formula	symmetry	case	theory	remark	result
Br loss from PO2Br⁺ to give PO2⁺ in the gas phase	-	-	ωB97M-V//ωB97X-D3(BJ)	not checked against measurements	dissociation energy at 0 K 1.79 eV
Li2BaSi	Pmmn, No. 59	r2SCAN-optimized geometry with lattice parameters a < c < b	PBEsol + Boltzmann transport with a constant mean free path	the same calculation in r2SCAN missed its lab check; the mean Hall coefficient's sign depends on the scattering that is assumed; so anisotropic that a polycrystal's value can lie far from the mean	ordinary low-field Hall coefficient R_H for B ∥ a at 295 K (negative for electrons) -65.9 ×10⁻¹⁰ m³/C; ordinary Hall coefficient for B ∥ b and ω_cτ ≪ 1 at 295 K (R_H < 0 for electrons) -53.8 ×10⁻¹⁰ m³/C; normal Hall coefficient at 295 K in a weak magnetic field parallel to c (negative for n-type conduction) 88.4 ×10⁻¹⁰ m³/C; orientationally averaged weak-field ordinary Hall coefficient at 295 K -10.4 ×10⁻¹⁰ m³/C
Ru	P63/mmc	slip by 1/3[-12-10] on (10-10), under 3% compressive strain along the plane's normal, counting the work against that constant stress	RPBE on r2SCAN geometries	not checked against measurements	unstable stacking-fault energy, also relaxed sideways 1400 mJ/m²
gas-phase dissociative electron attachment e⁻ + Ru(allyl)Cl(CO) → Ru(allyl)(CO) + Cl⁻	-	-	ωB97M-V//ωB97X-D3(BJ)	not checked against measurements	E_th (thermochemical, 0 K) 0.31 eV